Simulation summary

r2SCAN+rVV10 gives the reaction Si-O + HBr → Si-Br + H-O of one molecule with one Si-O bond in porous organosilicate glass (SiCOH) with two methyl groups to three Si (modelled as Si27C18O45H54) (at one 1.63 Å bond picked for a low product, with the attacked Si bonded to 3 O and 1 C, and the leaving O to 2 Si at an angle of 151° to the bond, in the product) (remark: the glass is a bond-switching model) a net charge on the attacked Si by Bader partitioning of 3.02 e, a QTAIM charge of the leaving O atom of -1.47 e, a Bader charge on the Br atom of the molecule of -0.71 e and a Bader charge on the transferred H atom of 0.64 e.
r2SCAN+rVV10 gives the reaction Si-CH3 + H2 → Si-H + CH4 of one molecule with one Si-CH3 bond in a-SiC:H (42 at.% H, Si40C44H60) (at one 1.88 Å bond picked for a low transition state and for a low product, with the attacked Si bonded to 2 C and 2 Si, and the leaving C to 3 H and 1 Si at angles of 108°, 109° and 114° to the bond, in the product) (remark: the glass is a bond-switching model) a net charge on the attacked Si by Bader partitioning of 1.37 e and a partial charge (Bader) on the attacking H of the molecule of -0.65 e.
r2SCAN+rVV10 predicts that the reaction Si-H + HBr → Si-Br + H2 of one molecule with one Si-H bond in a-SiCN:H (39 at.% H, Si36N22C28H54) (at one 1.47 Å bond picked as typical, with the attacked Si bonded to 1 H and 3 N, and the leaving H to 1 Si, in the product) (remark: the glass is a bond-switching model) has a net charge on the attacked Si by Bader partitioning of 2.98 e and a Bader charge on the Br atom of the molecule of -0.70 e.